DFT results

When Mg4SiGeO8 in F-43m (+1.5% biaxial strain in the (001) plane, other dimensions held) is calculated with PBEsol, the average in-plane stress (tensile positive) is 5.748 GPa.

We ran r2SCAN on tetragonal InSb2Sn in P4/mmm, no. 123 (-3% biaxial strain in the (001) plane, other dimensions held) and found that its average in-plane stress (tensile positive) is -5.716 GPa.

When tetragonal GeNi2Si in P4/nmm, no. 129 (+1.5% biaxial strain in the (001) plane) is calculated with PBEsol, the average in-plane stress (tensile positive) is 3.981 GPa.

We ran PBEsol on Cu2GaAlO4 in P-3m1 (+1.6% biaxial strain in the (0001) plane, other dimensions held) (remark: doubtful) and found that its average in-plane stress (tensile positive) is 4.955 GPa.

We ran r2SCAN on B2 MnNi in Pm-3m, no. 221 (+0.5% biaxial strain in the (001) plane) and found that its average in-plane stress (tensile positive) is 0.996 GPa.

We ran LDA on tetragonal AsPbPd5 in P4/mmm, no. 123 (-2.4% biaxial strain in the (001) plane) and found that its average in-plane stress (tensile positive) is -5.883 GPa.

When Tl2Te in P-3m1 (+4.5% biaxial strain in the (0001) plane) is calculated with r2SCAN, the average in-plane stress (tensile positive) is 1.251 GPa.

When tetragonal FePt2Zn in P4/mmm, no. 123 (-1.2% biaxial strain in the (001) plane) is calculated with PBEsol, the average in-plane stress (tensile positive) is -3.243 GPa.